First-principles data

We ran DFT (r2SCAN) on intermetallic Sc3Ir2Ga4(100) (No. 12) (8.5 Å thin film) and found that its surface energy per unit area is 1.62 J/m2.
We ran DFT (r2SCAN) on SrW2O6 (strontium tungsten oxide) (No. 12) and found that its formation energy is -2.56 eV/atom.
When intermetallic Ca2PdPtIn (No. 5) is calculated with DFT (r2SCAN), the incompressibility is 70 GPa.
When the (11-20) facet of Mg4PtPdGe2 (magnesium platinum palladium germanide) (No. 187) (4.4 Å thin film) is calculated with hybrid DFT (HSE06) (remark: doubtful: it includes the strain energy of another functional's geometry), the surface energy per unit area is 1.00 J/m2.
We ran DFT (r2SCAN) on a rhenium-on-tantalum substitution (Re_Ta) in wolframite-type scandium tantalate (No. 13) (1 of 4 replaced) and found that its M_tot per cell is 2 Bohr magnetons.
When a sulfur-on-tellurium substitution (S_Te) in Ni2AgTe3 (nickel silver telluride) (No. 164) (1 of 18 replaced) is calculated with r2SCAN+rVV10 (remark: doubtful: it includes the strain energy of another functional's geometry), the energy of substitution is -0.50 eV.
We ran DD-r2SCANH on a nitrogen-on-oxygen substitution (N_O) (site 5 of 8) in Mg2Sc3GaO8 (magnesium scandium gallium oxide) (No. 8) (1 of 16 replaced) (remark: doubtful) and found that its computed largest energy gap near the Fermi level is 3.877 eV.
We ran r2SCAN+D3(BJ) on Ta2WVS8 (tantalum tungsten vanadium sulfide) (No. 25) and found that its density of states within about 0.4 eV of the Fermi energy is 0.291 states/eV per atom, its spin polarization ratio near the Fermi energy is -15.65 % and its largest local spin magnetic moment μ_spin is 1.311 Bohr magnetons.
We ran DFT (r2SCAN) on the (111) facet of Ti6In2O (titanium indium oxide) (No. 225) (9.5 Å thin film) and found that its nearest-neighbor distance averaged over all atoms is 2.284 Å, its slab thickness between the outermost nuclei is 7.899 Å and its minimum nearest-neighbour distance is 2.074 Å.
When In2Ga2NAs3 (No. 25) is calculated with DFT (r2SCAN), the density of states within about 0.4 eV of the Fermi energy is 0.047 states/eV per atom.
When a phosphorus-on-selenium substitution (P_Se) in Y4CuSeS2 (No. 10) (1 of 4 replaced) is calculated with PET-OMat-S (machine-learned potential), the energy of substitution is 0.25 eV.
When Ge2Si(001) (No. 5) (12.1 Å film with H-terminated surfaces) is calculated with HISS, the IP is 5.58 eV.